Calculated properties

When monoclinic SbAs₃Te₆ in No. 11 is calculated with r²SCAN+rVV10, the mean Bader basin volume (Sb) is 27.3 Å³, the mean Bader basin volume (As) is 22.0 Å³ and the mean Bader basin volume (Te) is 36.6 Å³.
We ran r2SCAN on trigonal BiInRuO₆ in No. 163 and found that its mean Bader basin volume (Bi) is 16.4 Å³, its mean Bader basin volume (In) is 11.5 Å³, its mean Bader basin volume (Ru) is 9.7 Å³ and its mean Bader basin volume (O) is 13.0 Å³.
When trigonal LaSc₃Al₈ in No. 156 is calculated with r2SCAN, the mean Bader basin volume (La) is 22.8 Å³, the mean Bader basin volume (Sc) is 13.2 Å³ and the mean Bader basin volume (Al) is 21.0 Å³.
We ran r2SCAN on CaVGe3 in P63/mmc and found that its mean Bader basin volume (Ca) is 13.3 Å³, its mean Bader basin volume (V) is 11.4 Å³ and its mean Bader basin volume (Ge) is 22.8 Å³.